CaCd3Se2Te2 in No. 156
functional: WC
CBM effective mass: 0.11 mₑ

WMoSe4 in No. 38
functional: r2SCAN+D3(BJ)
total energy with respect to the P-6m2 configuration with 0% unlike-atom pairs: -1.294 meV atom⁻¹

NTe in No. 63, started as P21/c
functional: r2SCAN+rVV10
bulk elastic modulus: 43 GPa

KNaSrCaI6 in R3, -1% uniaxial strain along [11-20]
functional: hybrid DFT (HSE06)
calculated smallest valence-to-conduction band gap at the same k-point: 5.226 eV

Ag3NO4 in No. 215
functional: MACE-MPA-0 (machine-learned potential)
average volume per atom: 13.6 Å3/atom

MgAl2SiO6 in No. 148
functional: optB88-vdW
hole effective mass (harmonic mean over directions): 1.964 mₑ

AlSe in Fm-3m
functional: DFT (LDA)
formation energy per atom: -0.50 eV per atom

ZrNbSi2As2 in No. 99
functional: hybrid DFT (HSE06)
calculated E_gap: 0.00 eV

Sr3Cu2O5 in No. 71
functional: MACE-MPA-0 (machine-learned potential)
bulk elastic modulus: 102 GPa

Fe4Pt3Pd2 in No. 12
functional: hybrid DFT (HSE06)
net magnetization: 1.67 μ_B/atom

Sc4TeSe5 in No. 5, +1.2% uniaxial strain along [100]
functional: hybrid DFT (HSE06)
average volume per atom: 25.4 Å3/atom

ScSb3Se4Te2 in No. 8, -2% uniaxial strain along [010]
functional: DFT (LDA)
remark: doubtful
hole effective mass (harmonic mean over directions): 0.590 mₑ

Zr2GeSiO8 in No. 82
functional: DFT (PBEsol)
remark: doubtful
hole effective mass (harmonic mean over directions): 1.490 mₑ

Zr5SnN8 in No. 216
functional: DFT (PBEsol)
remark: without LO-TO splitting
highest phonon wavenumber at q = 0 (without LO–TO splitting): 756 cm⁻¹

hexaindium heptasulfide in No. 11, -1.6% uniaxial strain along [010]
functional: DFT (r2SCAN)
d_max from In to its first coordination shell: 3.080 Å
mean transverse strain ε_trans: 0.477 %

K3BSb2 in No. 15
functional: HSE12
calculated smallest valence-to-conduction band gap at the same k-point: 2.086 eV